Computed values

Within GGA-PBEsol, ordered Mg<sub>0.5</sub>Zn<sub>0.5</sub>O (Pmmn, No. 59) (+2% isotropic strain within the (100) plane) is found to have an energy relative to the unstrained cell of 7.674 meV/atom and a mean in-plane stress, positive in tension of 6.571 GPa. Within PET-OMat-S (machine-learned potential), dicalcium cuprate (Immm, No. 71) (-3% strain along [100], no Poisson relaxation) is found to have an energy relative to the unstrained cell of 6.421 meV/atom and a uniaxial stress, positive in tension of -5.546 GPa. InGa<sub>3</sub>N<sub>3</sub>As (Cm, No. 8) (+1% isotropic strain within the (010) plane) was studied in GFN1-xTB (tight binding), where its energy relative to the unstrained cell equals 1.576 meV/atom and its mean in-plane stress, positive in tension equals 1.512 GPa. Within r²SCAN, KNa<sub>2</sub>P (Pmmn, No. 59) (+1.5% (001) biaxial strain, out-of-plane dimension fixed) is found to have an energy relative to the unstrained cell of 1.895 meV/atom and a mean in-plane stress, positive in tension of 0.700 GPa. ordered MgS<sub>0.5</sub>Te<sub>0.5</sub> (P3m1, No. 156) (-3% strain along [0001], no Poisson relaxation) was studied in GGA-PBEsol, where its energy relative to the unstrained cell equals 5.128 meV/atom and its uniaxial stress, positive in tension equals -1.976 GPa. Within PET-MAD-S 1.6 (machine-learned potential), RbRaF<sub>6</sub> (Pm-3, No. 200) (-2% [001] uniaxial strain) is found to have an energy relative to the unstrained cell of -0.669 meV/atom and a uniaxial stress, positive in tension of 0.344 GPa. Within GGA-PBEsol, shcherbinaite (divanadium pentoxide) (+1.5% isotropic strain within the (100) plane) is found to have an energy relative to the unstrained cell of 1.762 meV/atom and a mean in-plane stress, positive in tension of 1.422 GPa. Within GGA-PBEsol, half-Heusler TaPtGa (+2% strain along [110], no Poisson relaxation) is found to have an energy relative to the unstrained cell of 6.157 meV/atom and a uniaxial stress, positive in tension of 5.981 GPa. Na3AuO (Pm-3m) (+3% biaxial strain in the (001) plane) was studied in WC, where its energy relative to the unstrained cell equals 8.889 meV/atom and its mean in-plane stress, positive in tension equals 2.362 GPa. yttrium oxyorthogermanate (Cmc2<sub>1</sub>, No. 36) (+2% (001) biaxial strain, out-of-plane dimension fixed) was studied in r²SCAN, where its energy relative to the unstrained cell equals 8.309 meV/atom and its mean in-plane stress, positive in tension equals 4.696 GPa. Within rev-vdW-DF2, h-BN (P63/mmc) (+4.5% shear strain between [0001] and [1-100]) is found to have an energy relative to the unstrained cell of 0.297 meV/atom and a shear stress of 0.243 GPa. Within MACE-MPA-0+D3(BJ) (machine-learned potential), ordered MgBr<sub>0.5</sub>I<sub>1.5</sub> (Pm, No. 6) (-1.5% [010] uniaxial strain) is found to have an energy relative to the unstrained cell of 1.101 meV/atom and a uniaxial stress, positive in tension of -0.731 GPa. Within SCAN, aluminum orthoniobate (I-4m2, No. 119) (+2% isotropic strain within the (001) plane) is found to have an energy relative to the unstrained cell of 9.511 meV/atom and a mean in-plane stress, positive in tension of 6.783 GPa. Within r²SCAN, LaGeN<sub>2</sub>F (Cmcm, No. 63) (-0.8% [100] uniaxial strain) is found to have an energy relative to the unstrained cell of 0.381 meV/atom and a uniaxial stress, positive in tension of -0.964 GPa. tetradymite-type Bi2Te2Se (R-3m) (+1.8% shear strain between [11-20] and [1-100]) was studied in rVV10, where its energy relative to the unstrained cell equals 0.899 meV/atom and its shear stress equals 0.470 GPa. Na<sub>3</sub>Li<sub>3</sub>TePo<sub>2</sub> (Imm2, No. 44) (+1.5% [001] uniaxial strain) was studied in PBEsol+D3(BJ), where its energy relative to the unstrained cell equals 0.555 meV/atom and its uniaxial stress, positive in tension equals 0.427 GPa.